Calculated properties

rhombohedral zirconium titanium selenide (Zr3TiSe8) in R-3m, isolated sheet, 1 layer thick by rVV10 → electron affinity (EA) 5.45 eV
rhombohedral S1 Sb2 Se2 in R3m, isolated sheet, 2-layer slab by HSE03 (remark: doubtful) → electron affinity (EA) 5.45 eV
(11-20) trigonal As1 In4 P2 Sb1 surface in P3m1, d_slab = 10.7 Å by PET-OMat-S+D3(BJ) (machine-learned potential) → specific surface energy 0.56 J m⁻²
ZrIrPtZn in I-4m2, Hf substituting for Zr, 1 in 8 by HSE06 → DOS near EF (about ±0.4 eV) 0.233 states/eV per atom